Calculated properties

| formula | space group | system | measured | method | remark | result |
|---|---|---|---|---|---|---|
| NdTaO4 | I222, No. 23 | - | NdTaO4 (fergusonite, C2/c): linear thermal expansion coefficient 9.87 10⁻⁶/K (dilatometry) | r²SCAN, quasi-harmonic to first order | - | α_V/3 at 300 K (r2SCAN) 9.5 ppm/K; mean α_L (r²SCAN, 300–1000 K) 10.5 ppm/K; r2SCAN-calculated mean Grüneisen constant at 300 K 1.51; constant-volume thermal pressure coefficient at 300 K from the r2SCAN functional 3.37 MPa/K |
| Ti6GaC | R-3, No. 148 | - | - | r²SCAN | the magnetic order is undecided | net magnetic moment μ 0.1 μB per atom |
| Cr2SnO6 | P42/mnm | - | - | r²SCAN | - | bulk modulus K 237 GPa |
| Ag2HgSnTeSe3 | Cm, No. 8 | - | - | HSE | - | theoretical smallest direct band-gap energy E_g,dir 0.26 eV; theoretical band gap with SOC 0.20 eV |
| SrCaZn2O4(101) | P21/m, No. 11 | - | - | the study of adsorption in HSE06 (starting from r²SCAN's structures) | - | E_ads(H) from HSE06 0.33 eV |
| ScZr2Ru4Bi | I4/mmm | - | - | r²SCAN+rVV10 | - | net magnetic moment μ 0.0 μB per atom |
| SrEr2Te4 | P2/m, No. 10 | - | - | r²SCAN+rVV10 | - | volumetric mass density 6.21 g/cm^3; E_hull (compound itself excluded from the hull) 21 meV per atom |
| Cs2Cd2O3 | P21/c | - | - | r²SCAN | - | bulk modulus K 58 GPa |
| NiPt2(0001) | P-3m1, No. 164 | slab: large | - | RPBE | - | DFT (RPBE) adsorption energy for O* 2.23 eV; DFT-RPBE OOH adsorption energy 4.33 eV; RPBE adsorption energy of O relative to that of OOH -2.10 eV |
| TiMoGa6 | Cmmm, No. 65 | - | - | r²SCAN | - | bulk modulus K 133 GPa |
| LaInN2 | Pna21, No. 33 | - | - | HSE | - | net magnetic moment μ 0.0 μB per atom |
| ScTaO4 | P21/c, No. 14 | - | - | r²SCAN | - | net magnetic moment μ 0.0 μB per atom |
| Na3Y4AgSe6S2 | R-3m, No. 166 | - | - | r²SCAN | - | volumetric mass density 4.52 g/cm^3; E_hull (compound itself excluded from the hull) 20 meV per atom; atomization energy per atom 4.60 eV per atom |
| KNaTiO2(O2) | C2/c | - | - | HSE | - | theoretical bandgap 4.5 eV |
| Ag2BiF5 | Pnma, No. 62 | - | - | HSE | - | theoretical bandgap 4.4 eV |
| Ti3TaN4 | R-3m, No. 166 | - | - | r²SCAN | - | bulk modulus K 306 GPa |